When one V atom on free-standing monolayer 1H-MoS2 with a vacancy of one Mo and three of its S neighbours (cut from the upper face) is calculated with HSE06+rVV10 on r²SCAN+rVV10 geometries (remark: not checked against measurements; the top is a crossing of two electronic states; leaving the opening costs more), the permeation barrier through the sheet from the upper side, relative to the adsorption site where the atom lands is 0.02 eV and the activation energy for passing through the sheet from below, starting from the landing site is 0.14 eV.

When one Au atom on free-standing pristine monolayer 1H-TaS2 is calculated with r²SCAN+rVV10 on rev-vdW-DF2 geometries (remark: not checked against measurements; noisy, as this method makes the sheet falsely magnetic), the barrier to cross the sheet from its landing position is 3.53 eV.